Computed values

Task: estimate the LAK on r²SCAN geometries result for an O atom (neighbours Zn at 1.92 Å (which has 4 O), In at 2.09 Å (4 O), In at 2.45 Å (6 O), In at 2.48 Å (5 O); 2.73 Å from the defect) at an O vacancy (charge +2; the missing O was bonded to 2 In and 1 Zn; nearest metals In at 2.2 Å, Zn at 2.3 Å, In at 2.4 Å, Ga at 3.2 Å and In at 3.5 Å) in low-density non-crystalline InGaZnO$_{4}$ (mass density 4.75 g/cm³) (remark: such values missed their lab check; a learned potential made the glass; includes a lasting rearrangement of the glass).
Answer: ¹⁷O QCC (C_Q) 5.80 MHz and asymmetry parameter η of the electric field gradient tensor 0.71

Task: estimate the rev-vdW-DF2 result for NH$_{2}$ dissociation to NH + H on Ru(0001) with 9.8 preadsorbed NH per nm² (surface cell area 1.02 nm²) (remark: this method missed its lab check on clean surfaces' barriers; the layer rearranges into a higher form than its reference, and a lower one may exist; the barrier may be too high, as the path starts above the reactants' lowest state).
Answer: activation energy from the adsorbed reactant 1.12 eV

Q: What does r²SCAN + Landauer transport give for the D022 Al3Ti(112) / 7.3 F atoms per nm² / D022 Al3Ti(112) junction (stack order from bottom to top, close-packed directions parallel, twin-related electrodes) (remark: this method missed its lab check on sharp joins of pure metals; an idealized interface; a lower structure may exist)?
A: The specific resistance (resistance × area) is 2.86 fΩ m², the electron reflection coefficient R (mean) is 59.6 % and the Landauer conductance per unit cross-sectional area is 0.2082 ×10¹⁵ S/m².

Task: estimate the PBEsol ΔSCF on HSE06 geometries result for an O atom (bonded to 2 Si at 1.59 to 1.60 Å with an angle of 162°; 3.4 Å from the defect's centre; 1.9 Å into the amorphous SiO2 from the interface at the C face (000-1) of 4H-SiC) at a C dangling bond (backed by three Si) with added F (charge 0; at the interface at the C face (000-1) of 4H-SiC) in a stack of SiO$_{2}$ on 4H-SiC(0001) and (000-1) (model 3) (remark: atoms' shifts narrowly missed their lab check; one small model of the interface).
Answer: O 1s core-level shift (CLS) referenced to the same atom in the defect-free cell -0.11 eV, O 1s chemical shift due to initial-state effects, relative to the same atom in the defect-free system -0.14 eV and ΔE$_{B}$^final(O 1s), screening term only, vs. the same atom without the defect 0.03 eV

Task: estimate the RPBE-D3//r²SCAN+rVV10 result for atomic F adsorbed on α-cristobalite SiO2(101) with 4.9 F per nm² (surface coverage 0.61 /nm²) (remark: not checked against measurements; a bond of the surface opens).
Answer: binding energy to the surface (negative if bound) -1.03 eV and adsorption energy E$_{ads}$, with ½ E(F$_{2}$) as the adsorbate reference -0.05 eV

Task: estimate the r²SCAN+rVV10 result for the Mo(110) surface carrying 7.2 adsorbed sulfur atoms per nm², with no termination before adsorption (0.84 nm² surface cell) (remark: from a provisional projection).
Answer: mean ICOHP for S-Mo pairs where the added S binds to 3 Mo -3.21 eV and ICOBI_avg (S–Mo) for added S with 3 S–Mo bonds 0.55

Q: What does transition-state theory on optB88-vdW//r²SCAN+rVV10 give for the reaction O-[C2H5]* + MoCl5 → O-MoCl4* + [C2H5]Cl at a full inhibitor layer of iodoethane (bound by EtI + H* → C2H5* + HI; 4.5 per nm²), less one molecule per cell, on a-Al$_{2}$O$_{3}$ with a surface OH coverage of 7.2 per nm² (surface cell area 1.11 nm², p = 10 Pa) (remark: not checked against measurements; one patch of a glass that a learned potential made; the slab has a lower form; with estimated vibrations)?
A: The log10(net TOF / s⁻¹) at 250 °C, without competing reactions is -3.9, the log10(net TOF / s⁻¹) at 400 °C, without competing reactions is -3.2 and the log10(net TOF / s⁻¹) at 550 °C, without competing reactions is -2.7.

Q: What does HSE06 give for F on O's site next to a vacancy of O in monoclinic HfO2 [P21/c] (on the O site with 4 Hf neighbours at a mean 2.20 Å and the O site with 3 Hf neighbours at a mean 2.08 Å, net spin 0 μB at charge +1 and 1 μB at charge 0) (remark: such values missed their lab check)?
A: The ΔE$_{rel}$ at q = +1, initial geometry q = 0 is 0.85 eV, the dimensionless Huang–Rhys coupling constant S for the defect relaxing in charge state +1 from its charge 0 geometry is 24, the ħΩ (charge +1, +1/0 configuration coordinate) is 28 meV, the ΔE$_{rel}$ at q = 0, initial geometry q = +1 is 0.76 eV, the dimensionless Huang–Rhys coupling constant S for the defect relaxing in charge state 0 from its charge +1 geometry is 21 and the ħΩ (charge 0, +1/0 configuration coordinate) is 28 meV.

Task: estimate the DD-PBE0 on HSE06 geometries result for a chromium substitutional in Si-I (charge 0, spin 1, about Td symmetry, nucleus: Cr with 4 Si at 2.44 to 2.45 Å, part of the defect and with the most spin) (remark: may be spin-contaminated).
Answer: Voronoi spin population of the atom 3.001 electrons

Q: What does r²SCAN with spin–orbit coupling give for scandium platinum silicide (ScPt$_{2}$Si) [Cmcm, No. 63] (crystal structure from r2SCAN, cell edges a, c, b in order of increasing length)?
A: The Sharvin conductance per unit area through the (001) plane is 0.248 ×10¹⁵ S/m², the Sharvin conductance per unit area through the (100) plane is 0.467 ×10¹⁵ S/m², the Sharvin conductance per unit area through the (010) plane is 0.229 ×10¹⁵ S/m², the Sharvin conductance per unit area through the (110) plane is 0.452 ×10¹⁵ S/m², the Sharvin conductance per unit area through the (101) plane is 0.419 ×10¹⁵ S/m² and the Sharvin conductance per unit area through the (011) plane is 0.253 ×10¹⁵ S/m².

Task: estimate the HSE06 result for H_i near the SiO$_{2}$/Si$_{0.75}$Ge$_{0.25}$(001) interface, Si$_{0.75}$Ge$_{0.25}$ strained to Si (distance to interface 1 = 5.6 Å, in a-SiO$_{2}$, CN(O) = 1 at q = +1, CN(Si) = 1 at q = -1) (remark: one site in one model; a metastable level; its depth differs with its charge; this method missed its lab check; includes rebonding).
Answer: 1D configuration coordinate offset ΔQ, charge states 0/-1 7.1 amu^½ Å

Q: What does r2SCAN give for yttrium substituting for silicon in beta-Si$_{3}$N$_{4}$ (total magnetic moment 1 μB for q = -2 and 0 μB for q = -3, metastable configuration at q = -2) (remark: one charge is never the lowest (negative U); such energies were too low in their lab check)?
A: The E$_{opt}$ (vertical), electron photoionization to the conduction band from charge -3 is 2.49 eV and the photon energy of vertical emission on hole capture at charge -3, if radiative is 2.49 eV.